DFT results

compound & space group & case & method & remark & E$_{surf}$ [J/m^2] \\
\hline
BaPdO3 & P63mc & (10-10) surface, 19.6 Å film & MACE-MPA-0 (machine-learned potential) & - & 0.50 \\
In$_{2}$HfCl$_{2}$Br$_{4}$ & C2/m & (001) face, 11.9 Å film & optB88-vdW & doubtful: it includes the strain energy of another functional's geometry & 0.16 \\
Ti$_{5}$MoZn$_{4}$ & P4/mmm & (110) face, 8.9 Å film & HISS & doubtful: it includes the strain energy of another functional's geometry & 2.17 \\
Ti2Pt2Pd & P4/mbm & (100) surface, 7.3 Å film & DFT-r2SCAN & - & 2.28 \\
Sc$_{2}$Pt$_{2}$Ga & Immm & (100) face, 4.2 Å film & DFT-HSE06 & doubtful: it includes the strain energy of another functional's geometry & 1.61 \\
TiPd$_{2}$Sn & I4/mmm & (100) face, 4.3 Å film & DFT-PBEsol & - & 1.51 \\
BaCu$_{2}$Al & P6$_{3}$/mmc & (10$\bar{1}$0) face, 7.4 Å film & r2SCAN+SOC & - & 1.10 \\
NiCu$_{5}$ & C2/m & (100) face, 11.3 Å film & DFT-PBEsol & - & 1.92 \\